We ran DFT-HSE06 on tetragonal AgGaO<sub>4</sub>Zn<sub>2</sub> (I-42m) (at 8 GPa) and found that its calculated lowest direct band-gap energy E<sub>dir</sub> is 1.998 eV.